1. WMg (Cmmm), substitutional Cd on the Mg site (Cd_Mg), (010)-oriented, in-plane biaxial strain of -1%, 1 of 18 sites doped: r2SCAN meta-GGA (remark: doubtful: it includes the strain energy of another functional's geometry) substitution energy E_sub 0.11 eV
2. Al2AsSb (R3m), substitutional Sn on the Sb site (Sn_Sb), 1 out of 7: PET-OMAD-S (machine-learned potential) substitution energy E_sub 1.15 eV
3. InP (indium phosphide) (Imm2), substitutional Se on the P site (Se_P), (110)-oriented, in-plane biaxial strain of -1.2%, 1 of 16 sites doped: DFT-LDA (remark: doubtful: it includes the strain energy of another functional's geometry) substitution energy E_sub 0.34 eV
4. Bi2Sb4Te9 (P-1), substitutional I on the Te site (I_Te) (site 3 of 5), 1 out of 18: r²SCAN+rVV10 (remark: doubtful: it includes the strain energy of another functional's geometry) substitution energy E_sub -0.07 eV
5. MoTaSe2Te2 (P-6m2), substitutional Bi on the Te site (Bi_Te), 1 out of 8: rev-vdW-DF2 substitution energy E_sub 1.21 eV
6. Al3Na7O8 (P-1), substitutional Si on the Al site (Si_Al) (site 2 of 3), 1 out of 6: r2SCAN meta-GGA substitution energy E_sub 1.58 eV
7. AlGaAs2 (Cm), substitutional Zn on the Ga site (Zn_Ga) (site 2 of 2), 1 out of 9: DFT (PBEsol) substitution energy E_sub 0.87 eV
8. GeSi3C3Sn (P3m1), Sb substituting for Si (next to 3 C), 1 in 12: DFT (PBEsol) (remark: doubtful) substitution energy E_sub 2.16 eV